Simulation summary

compound  space group  system  method  remark  lowest-formation-energy charge state in the dislocation core, EF at midgap [e]  ground-state charge of the defect in bulk material away from the dislocation, EF at the middle of the band gap [e]  ε(+2/+1) − E_VBM,bulk at the core [eV]  bulk defect level (+2/+1) above Ev [eV]
silicon  Fd-3m, cubic  interstitial Ca at the perfect screw dislocation, Burgers vector 1/2⟨110⟩, line along ⟨110⟩, core structure: glide set, reconstructed with a double period, one defect per 15.4 Å of line  HSE06 on r2SCAN geometries  not checked against measurements  1  2  0.49  0.92